Calculated properties

TlSbSe₂ [P2₁/m, No. 11] was studied in r²SCAN+rVV10, where its electron effective mass me* along the b direction equals 0.13 m_0, its effective mass mn* for electrons 4° away from the a axis equals 0.14 m_0 and its electron effective mass at 4° from the normal to the ab plane equals 0.62 m_0.

Na₂Pb₂Ge₂O₇ [P3̄, No. 147] was studied in r²SCAN, where its me* in the ab plane equals 0.44 m_0 and its me* along c equals 0.90 m_0.

Within r²SCAN+rVV10, Pr₂(C₂O₄)₃·6H₂O [P2₁/c, No. 14] is found to have an electron effective mass me* along the b direction of 2.4 m_0 and an electron effective mass at 4° from the c axis of 49 m_0.

Within r²SCAN, CaAgP [P21/m] is found to have an electron effective mass me* along the b direction of 0.090 m_0, an electron effective mass at 14° from the c axis of 0.16 m_0 and a me* (14° from a*) of 0.19 m_0.

Within r²SCAN, Cu₂InGaSe₄ [I4̄2m, No. 121] is found to have a me* in the ab plane of 0.048 m_0 and a me* along c of 0.056 m_0.

BaCa₂RhO₅ [Immm, No. 71] was studied in r²SCAN, where its electron effective mass along the a axis equals 1.4 m_0, its electron effective mass me* along the b direction equals 5.7 m_0 and its me* along c equals 40 m_0.

KLiMoCl6 [Cc] was studied in r²SCAN+U+rVV10, where its electron mass 7° off the [101] direction equals 25 m_0.

Mg3ZnV8O16 [C2] was studied in r²SCAN+U, where its electron effective mass me* along the b direction equals 11 m_0, its electron mass 16° off the [101̄] direction equals 15 m_0 and its electron mass 16° off the [101] direction equals 16 m_0.

Within r²SCAN+rVV10, CoN₂F₂ [P3̄m1, No. 164] is found to have a me* in the ab plane of 21 m_0.

Within r²SCAN, AcReO₄F₂ [P1, No. 1] is found to have a me* (3° from a*) of 3.2 m_0, an electron mass 3° off the [011̄] direction of 7.9 m_0 and an electron mass 21° off the [011] direction of 22 m_0.

Within r²SCAN+rVV10, C₁₃H₁₁N₃O₂ [P1̄, No. 2] is found to have an electron effective mass at 20° from the c axis of 1.8 m_0, an effective mass mn* for electrons 7° away from the a axis of 2.9 m_0 and an effective mass of electrons (2° from the normal to the a–c plane) of 26 m_0.

SnO2Se2Cl8 [C2/c] was studied in r²SCAN+rVV10, where its electron effective mass me* along the b direction equals 0.77 m_0, its electron effective mass perpendicular to the ab plane equals 0.99 m_0 and its electron effective mass along the a axis equals 2.8 m_0.

Within r²SCAN+rVV10, CuF₂·2H₂O [C2/m, No. 12] is found to have an electron effective mass me* along the b direction of 15 m_0 and an electron effective mass at 30° from the normal to the ab plane of 24 m_0.

Within r²SCAN, La₃Mg₂Sb₃O₁₄ [R3̄m, No. 166] is found to have a me* in the ab plane of 0.43 m_0 and a me* along c of 0.46 m_0.

C₆H₆CeNO₈S [P1̄, No. 2] was studied in r²SCAN+rVV10, where its electron effective mass at 6° from the c axis equals 5.3 m_0 and its electron mass 15° off the [11̄0] direction equals 29 m_0.

CsY(SO₄)₂ [P3̄, No. 147] was studied in r²SCAN, where its me* in the ab plane equals 1.7 m_0 and its me* along c equals 2.6 m_0.

Ho(CH₃ON)₂(HCO₂)₃ [C2, No. 5] was studied in r²SCAN, where its electron effective mass me* along the b direction equals 3.4 m_0, its electron effective mass at 9° from the c axis equals 20 m_0 and its me* (9° from a*) equals 43 m_0.

Within r²SCAN+rVV10, InGaSeS [P3̄m1, No. 164] is found to have a me* in the ab plane of 0.16 m_0 and a me* along c of 0.17 m_0.

NaBeSb [P6₃/mmc, No. 194] was studied in r²SCAN, where its me* in the ab plane equals 0.57 m_0 and its me* along c equals 0.42 m_0.

Within r²SCAN+rVV10, RbTlGa₂Br₈ [R3̄, No. 148] is found to have a me* in the ab plane of 0.45 m_0 and a me* along c of 0.70 m_0.

LaCu₃Se₃ [R3̄, No. 148] was studied in r²SCAN, where its me* in the ab plane equals 0.93 m_0 and its me* along c equals 0.81 m_0.

La₂ThPN₅ [I4/mcm, No. 140] was studied in r²SCAN, where its me* in the ab plane equals 2.7 m_0 and its me* along c equals 0.64 m_0.

Within r²SCAN+rVV10, YBr₂F [P6₃/mmc, No. 194] is found to have a me* in the ab plane of 0.69 m_0 and a me* along c of 21 m_0.

Within r²SCAN+U, MgV₂O₄ [P1, No. 1] is found to have a conduction-band effective mass at 5° to the b direction of 2.0 m_0 and a me* (5° from a*) of 7.1 m_0.